Calculated properties

With r2SCAN, we obtain for Ti at the Σ3 (111)[1-10] STGB of Mo (bcc) (substituted for Mo, areal solute concentration 5.82 atoms/nm²) (remark: the solute's site lies off the boundary plane) a smallest distance between an titanium atom and any molybdenum atom of 2.68 angstrom, a QTAIM (Bader) atomic charge of the Ti solute of 1.19 e and an expansion normal to the boundary relative to the clean boundary of 0.01 angstrom.